Calculated properties

At the HSE06 level, CuC2H4SI in P4/n, No. 85 shows a theoretical least direct gap of 2.76 eV.